Simulation summary

When the conversion of adsorbed CHC(O)CC(O)O and adsorbed oxygen into adsorbed CC(O)CC(O)O and adsorbed OH on Ir(100) is calculated with harmonic transition-state theory on RPBE//rev-vdW-DF2, the log10 of the reverse rate coefficient in s⁻¹ per surface site at 300 °C, for unit coverages of the reacting species is 8.7.
We ran HISS on hydrogen interstitial (H_i) in amorphous In₂O₃ (site-averaged value) (remark: a learned potential made the glass; not checked against measurements; some of its traps are shallow in r2SCAN, and may ionise in a larger cell) and found that its hydride-to-hydroxyl conversion energy at charge -1 with two electrons trapped beside the OH is -0.43 eV.
When Hf₀.₅Zr₀.₅O₂ in the polar orthorhombic Pca2_1 phase ((101) film, +2% biaxial strain, Hf₁₆Zr₁₆O₆₄ SQS cell, homogeneous polarization switching via Pbcm with O crossing the cation planes) is calculated with r²SCAN (remark: not checked against measurements), the ΔEsw (switching barrier) is 193.3 meV per formula unit and the Ps = ΔP/2 along the c axis is 72.2 μC cm⁻².
When a pair made of a lanthanum substitutional on hafnium and a silicon substitutional on hafnium in orthorhombic HfO₂ [Pca2₁] (charge 0, spin 1/2, about C1 symmetry, nucleus: O with 1 Si at 1.70 Å, 1 Hf at 2.23 Å and 1 La at 2.59 Å, 2.09 Å from the atom with the most spin) is calculated with PBEsol on HSE06 geometries (remark: a lower, rearranged state exists; the electron may be partly the host's own), the isotropic hyperfine parameter a for ¹⁷O is -60.1 MHz, the electron–nuclear dipolar coupling constant T for ¹⁷O (A∥ = A_iso + 2T) is -50.0 MHz, the CQ(¹⁷O) is 5.97 MHz and the spin density integrated over the atom's Voronoi cell is 0.312 electrons.
We ran HSE on an O vacancy near the SiO₂/strained-Si₀.₇₅Ge₀.₂₅(110) interface, strain set by Si (site in the amorphous SiO₂ film, 5.1 Å off interface 1, CN = 2 (Si)) (remark: one site in one model; a metastable level; the carrier is trapped on other atoms nearby; its rebonding leaves an atom further out short of a bond; the defect moves or rebonds away from this site; not converged with the cell's size; this method missed its lab check) and found that its mass-weighted displacement ΔQ between charge states +2 and +1 is 2.1 amu^½ Å.
We ran optB88-vdW on rev-vdW-DF2 geometries on an ordered monolayer of the carboxylic acid C11H5F17O2 (R-COOH → RCOO* + ½ H2, R = 1H,1H,2H,2H-perfluorodecyl) on pristine (111) facet of Ag (2.32 molecules per square nanometre, with 1 in the computational cell) (remark: this kind of calculation missed its lab check; such changes were mostly too negative; noisy by about 0.05 eV) and found that its work function difference (coated minus uncoated) is 0.61 eV.
We ran binary-encounter-Bethe (BEB) theory on Hartree-Fock orbitals with an ωB97M-V threshold on gaseous AlMe(iPr) (name: isopropyl(methyl)aluminium) (remark: this method missed its lab check) and found that its maximum total electron-impact ionization cross section is 15.0 Å².
We ran ωB97M-V/SMD//B3LYP-D4 with no outer waters on the aqueous complexation reaction [Rh(H₂O)₆]³⁺ + NO₃⁻ = [Rh(NO₃)(H₂O)₅]²⁺ + H₂O (ligand, in any protonation state: nitrate) (remark: this method missed its lab check; the method's mean absolute error on like measurements is 9.3 log units) and found that its log₁₀ K_bind (25 °C) is 6.4 and its standard Gibbs energy of reaction (ΔrG°) at 25 °C is -36.6 kJ/mol.
When the gas-phase ligand exchange PtH2(CH3)Cp + AlH3 → PtH3Cp + AlH2(CH3) is calculated with transition-state theory with Eckart tunneling on PW6B95-D3(BJ)//ωB97X-D3(BJ) (remark: not checked against measurements; one step's saddle wasn't found in DFT), the log10 of the bimolecular rate constant in cm³/(molecule·s) at 100 °C (high-pressure limit) is -17.3, the log10 of the bimolecular rate constant in cm³/(molecule·s) at 200 °C (high-pressure limit) is -16.5, the log10 of the bimolecular rate constant in cm³/(molecule·s) at 300 °C (high-pressure limit) is -16.0 and the log10 of the bimolecular rate constant in cm³/(molecule·s) at 400 °C (high-pressure limit) is -15.5.
We ran DD-PBE0 on an O vacancy holding one H in amorphous In-Nb oxide (In:Nb = 5:1) (remark: a learned potential made the glass; not checked against measurements) and found that its standard deviation across sites of the minimum activation energy for a single hop of H from a metal to a hydroxyl, in the +1 charge state is 0.87 eV and its σ(Ea,min) over sites for a single metal-to-metal H hop, q = +1 is 0.65 eV.
When O-deficient orthorhombic Pca2_1 Hf₀.₅Zr₀.₅O₂ with uncompensated vacancies on 1.56% of the O sites (lattice-matched to the polar phase's (111) plane under -2% biaxial strain, own minimum-energy orientation, cation disorder from a single Hf₁₆Zr₁₆O₆₃ SQS) is calculated with DFT-LDA (remark: not checked against measurements), the energy above the polar Pca2_1 film is -0.2 meV per formula unit.
We ran HSE06 on r2SCAN+rVV10 geometries on an antiparallel bilayer of CdI2-type ZnCl2 on HfS2 in AbC AcB stacking (sites lettered from the bottom, anions in capitals, strained to a common lattice) (remark: not checked against measurements) and found that its calculated energy gap is 1.95 eV.
When Ge-doped InSb (F-43m, 4.5×10²⁰ cm⁻³, 3.12% of In sites substituted) (regular array of uncharged dopant atoms, r2SCAN+rVV10-optimized cell of the undoped host, spin-orbit effects omitted) is calculated with HSE06 on r2SCAN geometries (remark: this method missed its lab check), the calculated electron-induced band gap change in the pristine host (jellium model, equal carrier density) is -0.012 eV.
We ran r²SCAN on an In atom (bonded to 5 O; to 6 O without the defect; 3.72 Å from the defect) at interstitial H (charge -1; as H on metal; nearest metals Zn at 1.6 Å, In at 1.9 Å, Ga at 2.5 Å, Ga at 3.0 Å and Ga at 3.4 Å) in amorphous oxide with a metal composition of In:Ga:Zn = 1:1:2 (remark: such values missed their lab check, which had only other elements; a learned potential made the glass; usually not the lowest form at this charge; includes a lasting rearrangement of the glass) and found that its C_Q(¹¹⁵In) is -236 MHz and its asymmetry parameter η of the electric field gradient tensor is 0.88.
We ran r²SCAN on an O atom (bonded to 2 Ga and 1 Zn; 3.11 Å from the defect) at interstitial H (charge -1; as a hydroxyl; nearest metals Ga at 2.5 Å, Zn at 2.6 Å, Ga at 2.7 Å, Zn at 2.7 Å and Zn at 2.9 Å) in a-GaZnO (Ga:Zn = 2:1) (remark: such values missed their lab check; a learned potential made the glass; metals trap two of the electrons; includes a lasting rearrangement of the glass) and found that its nuclear quadrupole coupling constant C_Q of ¹⁷O is 5.11 MHz and its asymmetry parameter η of the electric field gradient tensor is 0.09.
We ran r2SCAN on r2SCAN+rVV10 geometries on an O atom (bonded to C; one of 4 alike) of intact adsorbed Mo(CO)6 on bare Cu(100) (coverage 0.99 per nm²) (remark: at best metastable, as a reacted form is lower) and found that its ground-state q_Bader(O) is -1.16 e, its O Bader charge (core-hole state, incl. hole charge) is -0.74 e and its Bader electron gain ΔN of the adsorbate in response to core ionization (overestimates the transferred charge) is 0.90.
When a Si atom (bonded to 2 O at 1.62 to 1.79 Å and 2 C at 1.82 to 1.83 Å; 1.7 Å from the defect's centre; 0.8 Å into the 4H-SiC from the interface) at a C vacancy (charge +2; 0.8 Å into the 4H-SiC from the interface) in a stack of SiO₂/4H-SiC(11-20) is calculated with PBEsol ΔSCF on HSE06 geometries (remark: atoms' shifts narrowly missed their lab check; one small model of the interface; atoms move off their sites; the frozen core made Si's shifts 12% too large in test molecules), the Si 2p chemical shift relative to the same atom in the absence of the defect is 2.24 eV, the initial-state contribution to the Si 2p core-level shift relative to the same atom without the defect is 2.10 eV and the Si 2p chemical shift due to final-state effects, relative to the same atom in the defect-free system is 0.14 eV.
We ran RPBE on r2SCAN geometries on La solute in cubic NiSi₂ [Fm-3m] (rich limits from the elemental reference phases or the onset of spontaneous vacancy formation, neglecting secondary compound phases) (remark: the same calculation in r2SCAN missed its lab check; this route is in doubt) and found that its Q (V_Si mechanism, equilibrium, Ni-rich, from the most stable site) is -0.82 eV and its Q (V_Si mechanism, equilibrium, Si-rich, from the most stable site) is -0.35 eV.
When P-4m2 InAlP₂ doped with 1.4×10^21 cm^-3 S on P sites (6.25% substitution) (neutral dopants arranged periodically in an ordered alloy, cell fixed to the undoped r2SCAN cell) is calculated with r²SCAN (remark: the same calculation in HSE06 missed its lab check), the change in the electron optical mass on including SOC (rigid bands of the undoped host filled with as many electrons) is 1 %.
When a C atom (in C5H2F6O2; bonded to 3 F and C; C-F 1.34 Å, C-C 1.52 Å) of reacted hexafluoroacetylacetone (enol) (inserted into a surface Si-Si bond) on Si(100)-(2×1):F with F–Si–Si–F dimers (θ = 0.85 nm⁻²) is calculated with HSE06 ΔSCF on r2SCAN+rVV10 geometries (remark: its lab check passed, but had no case like this; other products may be lower), the binding energy Eb of the carbon 1s level with respect to the vacuum level of the surface without adsorbates (calibrated to one measured line) is 298.02 eV.
When the reaction SiH3* + H* → SiH4(g) (recombinative desorption) at an adatom and the nearest rest atom (N-SiH3 and Al-H) on 2×2-reconstructed AlN(0001) with N adatoms and H termination outside the reaction site (1.00 nm² supercell) is calculated with r2SCAN+rVV10 (remark: not checked against measurements), the reaction energy to the separated products is 3.46 eV, the surface reaction energy excluding product desorption is 2.87 eV and the E_des (product) is 0.59 eV.
When an indium substitutional on titanium in tausonite (SrTiO₃) is calculated with DD-RSH-CAM (remark: this method missed its lab check), the highest stable charge q is 1 e and the lowest stable net charge is -1 e.
When BH₂OC(CH₃)(CHC(CH₃)(O))* → acac* + BH₂* on Ru(10-11) (acac: acetylacetonate) is calculated with harmonic transition-state theory on RPBE//rev-vdW-DF2 (remark: a lower, chelated state may have been missed), the log10 kf(200 °C) in s⁻¹ is 3.1, the log10 kf(300 °C) in s⁻¹ is 4.8 and the log10 kf(400 °C) in s⁻¹ is 6.0.
When an O atom (neighbours In at 2.17 Å (which has 5 O), In at 2.19 Å (5 O), In at 2.26 Å (4 O), In at 2.32 Å (5 O); 2.41 Å from the defect) at an O vacancy (charge 0; the missing O was bonded to 3 In; nearest metals In at 1.6 Å, In at 1.8 Å, In at 2.3 Å, Ga at 3.6 Å and In at 3.8 Å) in amorphous In-Ga oxide (In:Ga = 3:1) is calculated with r²SCAN (remark: not checked against measurements; a learned potential made the glass; with the core hole its sign may differ), the O 1s binding energy shift without final-state effects, relative to the O average in the defect-free film is 0.68 eV and the O 1s binding energy shift in the initial-state approximation, relative to the same atom without the defect is 0.45 eV.
We ran HSE on Nb on Mg's site in MgO [Fm-3m] (charge +1, spin 1, about D4h symmetry, nucleus: O with 1 Nb at 2.11 Å and 5 Mg at 2.12 to 2.15 Å, 2.11 Å from the atom with the most spin, mean of 4 alike) and found that its isotropic hyperfine parameter a for ¹⁷O is 0.19 MHz, its electron–nuclear dipolar coupling constant T for ¹⁷O (A∥ = A_iso + 2T) is -3.75 MHz, its CQ(¹⁷O) is 1.14 MHz, its ηQ is 0.27, its spin density integrated over the atom's Voronoi cell is 0.058 electrons and its atomic p spin population ρp (PAW sphere) is 0.017 electrons.
We ran LAK ΔSCF on r2SCAN geometries on a metal with a share of the trapped electrons at an O vacancy holding one H (charge -1; with two electrons trapped on metals) in a-InGaZnO₄ (cooling rate 3 K/ps) (remark: not checked against measurements; a learned potential made the glass; without the cell's charged background, about 0.2 eV higher per unit of positive charge; some sites may ionize in a larger cell; some sites include a lasting rearrangement of the glass; most sites are probably less stable than at charge +1) and found that its In 3d BE shift vs. the defect-free film's In mean (average of the 6 sites with 3 O as bonded neighbors) is -0.27 eV, its In 3d BE shift vs. the defect-free film's In mean (average of the 6 sites with 4 O as bonded neighbors) is -0.43 eV and its In 3d BE shift vs. the defect-free film's In mean (average of the 6 sites with 5 O as bonded neighbors) is -0.42 eV.
We ran r2SCAN+rVV10 on r2SCAN geometries on Ir_i in amorphous LaAlO₃ (defect charge 0, ensemble average over cells) (remark: not checked against measurements; a learned potential made the glass) and found that its migration barrier over 10 Å from the lowest-energy site is 1.90 eV.
We ran LAK on r2SCAN geometries on a Zn atom (neighbours O at 1.94, 1.96 and 2.02 Å; nearest metal Zn at 2.54 Å; 2.83 Å from the defect) at an O vacancy holding one H (charge 0; as H on metal; the missing O was bonded to 2 Ga and 1 Zn; nearest metals Ga at 1.9 Å, Ga at 2.1 Å, Zn at 2.5 Å, Zn at 2.8 Å and Zn at 2.8 Å) in amorphous Ga-Zn oxide (Ga:Zn = 1:5) (remark: not checked against measurements; a learned potential made the glass; it may ionize in a larger cell; the isotropic part lacks core polarization; this form is never the stable one in HSE06) and found that its isotropic ⁶⁷Zn hyperfine coupling constant is 193 MHz, its principal ⁶⁷Zn hyperfine coupling constant of smallest magnitude is 178 MHz, its ⁶⁷Zn HFC tensor principal value of intermediate magnitude is 184 MHz and its ⁶⁷Zn HFC tensor principal value of greatest magnitude is 216 MHz.
We ran r²SCAN on GaAlAs₂:Be (P-4m2, [Be] = 6.8×10²⁰ cm⁻³, 6.25% of Ga sites) (ordered alloy, periodically repeated neutral dopants, lattice constants fixed at the undoped r2SCAN values, no SOC) (remark: not checked against measurements) and found that its energy separation of the Γ valley from the lowest conduction band minimum in the undoped crystal is 0.074 eV, its change with doping in the energy of the zone-centre valley relative to the conduction band edge is 0.003 eV, its undoped-host energy of the Γ–M conduction valley 0.94 of the way from Γ toward M, measured from the CBM is 0.304 eV and its change on doping of the conduction-band valley energy at 0.94 from Γ to M relative to EC is -0.013 eV.
When InGaZnO4 (R3m) with Re on 11.1% of the Zn sites (1.4×10²¹ cm⁻³) (crystal with Ga and Zn in separate layers, periodic array of neutral dopants, at the undoped r2SCAN lattice, site symmetry 1, no spin-orbit coupling) is calculated with TASK on r2SCAN geometries (remark: not checked against measurements; another form is close in energy, and other methods may prefer it), the calculated band center of the third-lowest majority-spin impurity band in the gap above the VBM is 1.86 eV, the calculated bottom of the third-lowest majority-spin impurity band in the gap (above the valence band edge) is 1.80 eV, the calculated top of the third-lowest majority-spin impurity band in the gap (above the valence band edge) is 1.88 eV, the degree of filling of the third-lowest majority-spin impurity band in the band gap is 100 %, the share on Re of the third-lowest majority-spin impurity band in the gap is 55 % and the share on Re's neighbors of the third-lowest majority-spin impurity band in the gap is 28 %.
When an iron interstitial defect in rhombohedral perovskite LaAlO₃ is calculated with r²SCAN, the Bader charge of the Fe atom in charge state +3 is 1.41 e, the Bader charge of the Fe atom in charge state +2 is 1.13 e, the Bader charge of the Fe atom in charge state +1 is 0.84 e and the Bader charge of the Fe atom in charge state 0 is 0.54 e.
We ran rev-vdW-DF2//r2SCAN+rVV10 on the ligand transfer F* + Sn(acac)2 → acac* + SnF(acac), which hands acac to a top Al atom (originally bonded to 2 O and 2 F) on fluorinated alpha-Al₂O₃(0001), 10.2 F/nm² (1.37 nm² supercell) (remark: not checked against measurements; the starting site has a lower form) and found that its energy of the most stable bound state found, relative to the separated reactants is -2.99 eV and its energy of the separated products relative to the most strongly bound state found is 1.65 eV.